r²SCAN predicts that neutral antisite tungsten on the iridium sublattice (site 3 of 3) in orthorhombic CoIr<sub>2</sub>W (space group Amm2) (relative to the pure elements, supercell of 32 atoms) (remark: doubtful) has a defect formation energy of 1.07 eV.